Computed values

The recoil ejection of SiI from the surface of H-passivated Si(111) (one H per top-layer Si) after substitution of I for H at 7.8 nm⁻² (kick along the outward normal to the group SiI as a whole, which has 3 Si-Si bonds to the surface and whose Si lies 2.45 Å below the highest atom, 1.15 nm² cell at 0 K, one trajectory after a recoil of 29.07 eV, the departing fragment being the kicked atoms with any ligands that hung on them, less any that have broken away) was studied in r2SCAN molecular dynamics, where its fragment magnetic moment from atomic-sphere integration, t = 8.79 fs equals 0.00 μB, its fragment magnetic moment from atomic-sphere integration, t = 17.8 fs equals 0.00 μB, its fragment magnetic moment from atomic-sphere integration, t = 26.89 fs equals 0.26 μB, its fragment magnetic moment from atomic-sphere integration, t = 36.05 fs equals 0.19 μB, its fragment magnetic moment from atomic-sphere integration, t = 45.33 fs equals 0.07 μB and its fragment magnetic moment from atomic-sphere integration, t = 54.75 fs equals 0.06 μB.
Within r2SCAN molecular dynamics, the recoil ejection of SiF from the surface of rearranged form of amorphous Si3N4 with NH2 and NH, then modified (added HF: 0.9 per nm²) (kick along the outward normal to the group SiF as a whole, which has 3 Si-N bonds to the surface and whose Si lies 2.60 Å below the highest atom, 1.16 nm² cell at 0 K, one trajectory after a recoil of 17.08 eV, the departing fragment being the kicked atoms with any ligands that hung on them, less any that have broken away) (remark: a learned potential made the glass) is found to have a fragment magnetic moment from atomic-sphere integration, t = 88.47 fs of 0.00 μB, a fragment magnetic moment from atomic-sphere integration, t = 113.37 fs of 0.00 μB, a fragment magnetic moment from atomic-sphere integration, t = 144.12 fs of 0.00 μB and a fragment magnetic moment from atomic-sphere integration, t = 182.4 fs of 0.02 μB.
Within r2SCAN molecular dynamics, the recoil ejection of HfBr from the surface of initially bare amorphous HfO2, then modified (O replaced by 2 Br: 0.8 per nm²) (kick along the outward normal to the group HfBr as a whole with ligands that it shared with its neighbours, which has 5 Hf-O and 1 Br-Hf bonds to the surface and whose Hf lies 1.65 Å below the highest atom, 1.19 nm² cell at 0 K, one trajectory after a recoil of 20.77 eV, the departing fragment being the kicked atoms with any ligands that hung on them, less any that have broken away) (remark: a learned potential made the glass) is found to have a fragment magnetic moment from atomic-sphere integration, t = 119.21 fs of 0.00 μB, a fragment magnetic moment from atomic-sphere integration, t = 145.34 fs of 0.00 μB, a fragment magnetic moment from atomic-sphere integration, t = 172.34 fs of 0.00 μB, a fragment magnetic moment from atomic-sphere integration, t = 205.34 fs of 0.00 μB, a fragment magnetic moment from atomic-sphere integration, t = 249.28 fs of 0.00 μB and a fragment magnetic moment from atomic-sphere integration, t = 291.28 fs of 0.00 μB.
Within r2SCAN molecular dynamics, the recoil ejection of F from the surface of SiO<sub>2</sub> α-cristobalite (101) with 4.9 Q3 silanols per nm², subsequently modified by adding 4.9 HF per nm² (kick along the outward normal to the F atom, which has no covalent bonds to the surface and lies 1.97 Å below the highest atom, 1.63 nm² cell at 0 K, one trajectory after a recoil of 3.608 eV, the departing fragment being the kicked atoms with any ligands that hung on them, less any that have broken away) (remark: may be off, as the trajectory didn't conserve energy well) is found to have a fragment magnetic moment from atomic-sphere integration, t = 98.86 fs of 0.00 μB, a fragment magnetic moment from atomic-sphere integration, t = 115.78 fs of 0.00 μB, a fragment magnetic moment from atomic-sphere integration, t = 133.27 fs of 0.00 μB, a fragment magnetic moment from atomic-sphere integration, t = 151.78 fs of 0.00 μB and a fragment magnetic moment from atomic-sphere integration, t = 172.07 fs of 0.00 μB.
The recoil ejection of Cl from the surface of Cl-modified Al(111) (3.6 Cl nm⁻² added to the bare surface) (kick along the outward normal to the Cl atom, which has 1 Cl-Al bond to the surface and is outermost, 0.83 nm² cell at 0 K, one trajectory after a recoil of 4.139 eV, the departing fragment being the kicked atoms with any ligands that hung on them, less any that have broken away) was studied in r2SCAN molecular dynamics, where its fragment magnetic moment from atomic-sphere integration, t = 12.92 fs equals 0.00 μB, its fragment magnetic moment from atomic-sphere integration, t = 24.31 fs equals 0.00 μB, its fragment magnetic moment from atomic-sphere integration, t = 41.51 fs equals 0.00 μB, its fragment magnetic moment from atomic-sphere integration, t = 88.75 fs equals 0.00 μB and its fragment magnetic moment from atomic-sphere integration, t = 120.57 fs equals 0.00 μB.
The recoil ejection of Zn from the surface of wurtzite ZnO (10-10) slab, initially bare and then modified by exchanging O for 2 Cl (1.5 per nm²) (kick along the outward normal to the Zn atom, which has 2 Zn-O and 2 Zn-Cl bonds to the surface and lies 2.85 Å below the highest atom, 1.34 nm² cell at 0 K, one trajectory after a recoil of 13.85 eV, the departing fragment being the kicked atoms with any ligands that hung on them, less any that have broken away) was studied in r2SCAN molecular dynamics, where its fragment magnetic moment from atomic-sphere integration, t = 67.82 fs equals 0.00 μB, its fragment magnetic moment from atomic-sphere integration, t = 81.35 fs equals 0.17 μB, its fragment magnetic moment from atomic-sphere integration, t = 93.7 fs equals 0.22 μB, its fragment magnetic moment from atomic-sphere integration, t = 110.21 fs equals 0.24 μB, its fragment magnetic moment from atomic-sphere integration, t = 128.18 fs equals 0.27 μB and its fragment magnetic moment from atomic-sphere integration, t = 147.98 fs equals 0.27 μB.